beta-trisilicon tetranitride, Hf_Si, charge 0, atom: N with 2 Si at 1.71 Å and 1 Hf at 2.00 Å, 2.0 Å from the defect by r2SCAN ΔSCF (remark: such values missed their lab check) → N 1s core-level shift relative to the same site in the perfect crystal -0.56 eV, N 1s XPS chemical shift vs. the mean of all nitrogen sites in the defect-free crystal -0.46 eV, initial-state component of the nitrogen 1s XPS chemical shift, referenced to the same crystallographic site in the defect-free host -0.35 eV, final-state term of the N 1s CLS (referenced to the equivalent site in the defect-free bulk) -0.21 eV
Al(iPr-amd)I adsorbed on Al/Co-terminated CoAl(110), iPr-amd: N,N'-diisopropylacetamidinate by rev-vdW-DF2 (remark: a bond is so stretched that an adsorbate may be little more than its pieces; some starts fell apart, so it may be short-lived) → minimum adsorbate–surface Al–Co distance 2.28 Å, minimum Al-Al bond length between adsorbate and surface 2.86 Å, minimum adsorbate–surface I–Co distance 2.60 Å, minimum adsorbate–surface I–Al distance 3.02 Å, intra-adsorbate Al–C bond length 2.35 Å, longest carbon-carbon bond length in the adsorbate 1.53 Å
gaseous tris(tert-butoxo)bismuth (Bi(OtBu)3), O atom (bonded to C and Bi; one of 3 alike), free gas-phase molecule by RPBE ΔSCF on r2SCAN+rVV10 geometries (remark: its lab check passed, but lacked some of these elements) → vacuum-referenced O 1s core-level binding energy calibrated against one experimental peak 535.85 eV, O 1s core-level shift with respect to O bound to 2 H atoms in gaseous H₂O -4.05 eV
O-site vacancy in amorphous quaternary In–Ga–Zn–O, In:Ga:Zn = 2:3:1, model 8 (174 atoms/cell), Fermi level at EC, reservoir ½O₂ by HSE06 (remark: a learned potential made the glass; not checked against measurements) → formation energy E^f[X^q] of the lowest-energy site, q = 0 2.31 eV
rock salt tantalum(III) nitride, r2SCAN-relaxed structure by LAK + Boltzmann transport with a constant relaxation time (remark: the same calculation in r2SCAN missed its lab check on Hall coefficients for a constant mean free path; the lattice has imaginary phonons at 295 K in one or more functionals) → ordinary Hall coefficient R0 in the weak-field limit at 295 K (negative for electron-like carriers) -0.554 ×10⁻¹⁰ m³/C
α-quartz silicon(IV) oxide [P3₂21], Hᵢ-Fᵢ complex, spin state with total moment 1 μB for defect charge +1 and 0 μB for defect charge 0, metastable form of the defect at charge +1 by HSE06 (remark: one charge would lose its carrier to a band) → donor level (0/+1) above Ev -0.10 eV, donor level (0/+1) below Ec 7.92 eV
pair of neutral Hf and Pb atoms in vacuum, lowest state found, head-on (180° c.m. scattering), c.m. energies by scalar-relativistic r2SCAN (remark: not checked against measurements) → apsis of the collision at 300 eV 1.025 Å, apsis of the collision at 1000 eV 0.780 Å, apsis of the collision at 3000 eV 0.589 Å
interstitial Mo impurity in hydrogenated silicon carbonitride dielectric (amorphous SiCN:H, [H] = 39 at.%), charge state q = +1, electron chemical potential at midgap, average over the cells' most stable sites by PBEsol on r2SCAN geometries (remark: not checked against measurements; the glass is a bond-switching model; the glass settled further in some cells; this method may prefer other sites) → solution energy referenced to bulk Mo 3.59 eV, solution energy relative to an isolated Mo atom -3.53 eV
the asymmetric 70° grain boundary (-1 -4 5 14)/(3 -2 -1 0) in hcp Zn by RPBE (remark: not checked against measurements; a lower structure may exist; may depend on the cell's size) → GB energy 0.24 J/m^2
tetragonal zirconium trialuminide [I4/mmm], Al3Zr-type structure by PBEsol + defect scattering theory (remark: not checked against measurements; this defect holds the excess only above a site fraction of about 2e-05 at 400 °C) → dilute-limit residual resistivity increase per at.% of excess Al, off-stoichiometry accommodated by Al antisites on the Zr sublattice 36.4 μΩ-cm
H atom transfer from adsorbed CH₃CH₂CH₂CH to the Al-terminated RuAl(100) surface, leaving CH₃CH₂CH₂C* by rev-vdW-DF2 (remark: this method missed its lab check) → activation energy (Ea) relative to the adsorbed reactant state 1.43 eV
rutile SnO2 [P42/mnm], Mg on Sn's site, charge 0, spin 1, about C2v symmetry, nucleus: Sn with 6 O at 2.03 to 2.08 Å, 3.58 Å from the atom with the most spin, mean of 4 alike by HSE06 (remark: the isotropic part lacks core polarization) → isotropic ¹¹⁹Sn hyperfine coupling constant A_iso 10.8 MHz, A_dip(¹¹⁹Sn) (A∥ = A_iso + 2A_dip) -0.64 MHz
gaseous ZnMe(GeH3), name: (germyl)(methyl)zinc by ωB97M-V without VV10//ωB97X-D3(BJ) → net dipole moment 1.14 D
ring fragment cyclo[C(CHCH)CCCHCH] adsorbed on the Si-terminated NiSi₂(111) facet by RPBE//rev-vdW-DF2 (remark: the same calculation in rev-vdW-DF2 missed its lab check) → formation energy (reference species: CH₄(g), H₂(g)) 10.59 eV
the reaction CH2CNCH2* → CH2NCCH* + H* on Ni/Si-terminated NiSi(111) by rev-vdW-DF2 → C-H separation at the saddle point for the dissociating bond 1.53 Å, imaginary frequency of the transition state (magnitude, rigid slab) 886 cm^-1, total net Bader charge of the adsorbed species in the TS geometry -2.62 e, ΔZPE‡ (forward) -0.19 eV
clean Si(001)-(2×1) under +1.5% biaxial strain, reaction SiHCl3(g) → SiHCl2* + Cl* (dissociative adsorption; the two halves go to the two atoms of one dimer) at whichever two nearby dimer atoms give the lowest path (bare Si and bare Si), slab model with a 2.44 nm² lateral cell by r2SCAN+rVV10 → R(Si-Si) in the transition-state geometry, new bond 3.06 Å, transition-state interatomic distance of the Cl–Si bond made in the reaction 2.39 Å, R(Si-Cl) in the transition-state geometry, bond broken 2.16 Å, lower bound on the magnitude of the imaginary frequency at the transition state 87 cm^-1